formula  space group  case  functional  remark  surface formation energy [J m⁻²]
SnBiSe3  P21/m  (010) surface, 8.1 Å film  MS1  doubtful: it includes the strain energy of another functional's geometry  0.19
(100) ordered InP$_{0.6}$Sb$_{0.4}$ surface  C2  slab thickness = 19.4 Å  r2SCAN+D3(BJ)  doubtful: it includes the strain energy of another functional's geometry  0.91
Sc-Pd-Ga compound Sc$_4$PdGa$_3$  P4/mmm  (110) slab, slab thickness = 4.7 Å  PET-OMat-S (machine-learned potential)  -  1.16
BaCuBiAs  P4/nmm  (100) surface, 6.5 Å film  vdW-DF2  doubtful: it includes the strain energy of another functional's geometry  0.51
Mg2C  Fm-3m  (111) surface, 18.8 Å film  PET-OMAD-S (machine-learned potential)  -  0.93
(110) AgGaOS surface  P2$_1$/c  slab thickness = 9.2 Å  DFT (r2SCAN)  -  0.34
Mn3Ga2Al  Cmmm  (010) surface, 11.4 Å film  hybrid DFT (HSE06)  doubtful: it includes the strain energy of another functional's geometry  0.73
Ba-Pt-Pd-In compound BaPtPdIn$_2$  P4/nmm  (100) slab, slab thickness = 7.1 Å  r2SCAN+SOC  doubtful: it includes the strain energy of another functional's geometry  0.79
Zr2Pt2AlBi  I-42d  (110) surface, film 11.2 angstroms in thickness  DFT (r2SCAN)  -  1.73
Be2HgZnS4  Cm  (010) surface, 9.2 Å film  MACE-MPA-0 (machine-learned potential)  -  0.19
Sr2Rh  Fm-3m  (111) surface, 8.3 Å film  optB88-vdW  doubtful: it includes the strain energy of another functional's geometry  0.72
CsMo3S3  P63/m  (10-10) surface, 8.0 Å film  r2SCAN+rVV10  doubtful: it includes the strain energy of another functional's geometry  0.29